compound, symmetry, system, theory, remark, result
InGaZnO4, "P2/m, No. 10", "nitrogen–nitrogen complex (NO–NO), Ga and Zn arranged in rows, defect of C1 symmetry in the +2 charge state", r²SCAN, the ground state's spin is unsure, bond length N-N (at the defect) 1.294 Å; net spin moment 2 μB
a-InGaZnO (In:Ga:Zn = 1:3:2), -, "Ga atom (bonded to 4 O; 3.67 Å from the defect) at an O vacancy (charge +2; the missing O was bonded to 3 Ga; nearest metals Ga at 2.3 Å, Ga at 2.6 Å, Ga at 2.8 Å, Ga at 2.8 Å and Zn at 2.9 Å)", r²SCAN, "not checked against measurements; a learned potential made the glass; without the cell's charged background, about 0.2 eV higher per unit of positive charge; with the core hole its sign may differ", initial-state Ga 1s binding-energy shift (relative to its element's mean in the defect-free film) 0.30 eV; initial-state Ga 1s binding-energy shift (relative to the same atom without the defect) 0.19 eV
Si(100)-2×1 fully covered by Cl-Si-Si-Cl dimers, -, "one impact of a neutral 35 eV Ar atom, incident along the normal, on a line that passes 1.91 Å from Si 1.2 Å below the top and 0.14 Å from Si 2.5 Å below the top, slab at 0 K, depths below the host's highest atom, negative above it", r2SCAN molecular dynamics, "the slab is thin for this impact; one trajectory, not a mean", depth of the projectile (at 548.7 fs) 3.21 Å
α-cristobalite SiO2(101) with 4.9 single silanols per nm², -, "C atom (in a molecule with no bond to the surface; bonded to 2 H, O and C; one of 3 alike) of intact adsorbed (3-aminopropyl)triethoxysilane, coverage 0.61 per nm²", PBEsol ΔSCF on r2SCAN+rVV10 geometries, not checked against measurements, "core-level C 1s binding-energy shift (relative to C bonded to 2 H, O and C in gaseous APTES) 0.44 eV"
electron-impact fragmentation of TaI5 gas into the cation TaI4⁺ and the atomic anion I⁻, -, -, CCSD(T)//ωB97X-D3(BJ), not checked against measurements, thermochemical threshold energy at 0 K 5.46 eV
FSG (SiOF) with 7 at.% F (modeled as Si36F8O68), -, one Xe atom, r2SCAN on r2SCAN+rVV10 geometries, not checked against measurements; the glass is a bond-switching model, "solution energy at the lowest site (from the free gas, negative if bound, median over 5 cells) 0.06 eV"
covellite CuS, P63/mmc, r2SCAN structure, r2SCAN + Boltzmann transport with a constant mean free path, this method missed its lab check; so anisotropic that a polycrystal's value can lie far from the mean, ordinary weak-field Hall coefficient at 295 K (negative if electron-like) (field along a) 3.91 ×10⁻¹⁰ m³/C; ordinary weak-field Hall coefficient at 295 K (negative if electron-like) (field along c) 6.53 ×10⁻¹⁰ m³/C; ordinary weak-field Hall coefficient at 295 K (negative if electron-like) (averaged over directions) 4.78 ×10⁻¹⁰ m³/C
α-Al2O3, R-3c, "Ge on Al's site next to interstitial O, charge -1, atom: O with 3 Al at 1.87 to 2.13 Å, 1 Ge at 1.88 Å and 4 O at 2.15 to 2.42 Å, part of the defect", r2SCAN ΔSCF, such values missed their lab check, core-level O 1s binding-energy shift (relative to the perfect crystal) -1.50 eV; initial-state part of the O 1s shift (relative to the perfect crystal) -1.06 eV; final-state (screening) part of the O 1s shift (relative to the perfect crystal) -0.44 eV
CoSi2, "Fm-3m, No. 225", "free-standing 0.75 nm thick (110) film, 4-atomic-layer slab, ordered F adsorption on the top side at a coverage of 5 × 10¹⁴ atoms/cm², conduction along [001] at 300 K", PBEsol on rescaled r2SCAN geometries, not checked against measurements, ballistic conductance per width 3.31 G₀/nm; ballistic conductance per cross-sectional area 0.341 ×10¹⁵ S/m²; ratio to the bulk's ballistic conductance per area 0.423; ratio to the bulk's conductivity (at the same constant relaxation time) 0.145; ratio to the clean film's ballistic conductance (along the same crystal direction) 0.508
electron-attachment-induced fragmentation of vapor-phase AlHBr into AlBr⁻ and neutral H, -, -, B2GP-PLYP-D3(BJ)//ωB97X-D3(BJ), not checked against measurements, thermochemical threshold energy at 0 K 1.25 eV
amorphous indium zinc oxide with an atomic In:Zn ratio of 1:5, -, "In atom (with a share of the trapped electrons; neighbours O at 2.17, 2.22 and 2.27 Å; nearest metal Zn at 2.80 Å; 4.38 Å from the defect) at interstitial H (charge -1; as a hydroxyl; nearest metals Zn at 2.4 Å, Zn at 2.4 Å, Zn at 2.6 Å, Zn at 2.8 Å and Zn at 2.9 Å)", LAK on r2SCAN geometries, "such values missed their lab check, which had only other elements; a learned potential made the glass; it may ionize in a larger cell; metals trap two of the electrons, and in HSE06 such forms are almost never as stable as charge +1; includes a lasting rearrangement of the glass", quadrupole coupling C_Q of ¹¹⁵In -331 MHz; field-gradient asymmetry η 0.37
carbon-bridged OSG (SiCOH) with bridging CH2:O = 1:3 (model Si32C16O48H32), -, "reaction Si-O + HF → Si-F + H-O of one molecule with one Si-O bond, single typical site: bond length 1.62 Å, Si under attack with 4 O neighbors, departing O with 2 Si neighbors and a bond angle of 144°", PBE0-D3(BJ) on r2SCAN+rVV10 geometries, "barely checked against measurements; the glass is a bond-switching model; probably about 0.2 eV too low, to judge by coupled cluster on molecules", transition-state energy (relative to the free gas and the empty glass) 1.08 eV; activation barrier (from the molecule's lowest state beside the bond) 1.54 eV
gas-phase dissociation PMe2(NEt2)⁺ → PMe(NEt2) + CH3⁺, -, -, ωB97M-V//ωB97X-D3(BJ), not checked against measurements, dissociation energy at 0 K 5.67 eV
clean C54-TiSi2(001) slab, -, "C atom (in C4F3; bonded to F and C, and to Si and Ti of the surface) of reacted hexafluorobutadiene (split into C4F3 (on Si and Ti) and 3 × F (on Ti)), adsorption density 0.64 nm⁻²", r2SCAN ΔSCF on r2SCAN+rVV10 geometries, "its lab check passed, but had no case like this; the thin slab distorts; the surface is metastable, as it has a lower form; other products may be lower", "core-level C 1s binding energy (from the Fermi level, calibrated to one measured line) 285.25 eV"
hydroxylated (-111) surface of monoclinic HfO2 with 2.3 terminal OH/nm² and 2.3 bridging OH/nm², -, "band of the O-H stretch of hydrogen-bonded OH bonded to two Hf and Mo (one mode per cell) at the reacting site after the step Mo(CO)6 → Mo(CO)5* + CO, cell covering 1.3 square nanometres", rev-vdW-DF2, not checked against measurements; the product may have lower forms, "infrared intensity (per cell, field normal to the surface) 0.2 km/mol"
intermediate species in the vapor-phase ligand exchange of RuCl2(CO)3 with AlH3 producing RuHCl(CO)3 and AlH2Cl, -, "spin singlet, original and newly formed bonds coexisting", ωB97X-D3(BJ), -, Ru-Cl distance (bond that the reaction breaks) 2.46 Å; Ru-Cl Mayer bond order (bond that the reaction breaks) 0.51; Al-H distance (bond that the reaction breaks) 1.80 Å; Al-H Mayer bond order (bond that the reaction breaks) 0.34; Ru-H distance (bond that the reaction forms) 1.68 Å; Ru-H Mayer bond order (bond that the reaction forms) 0.56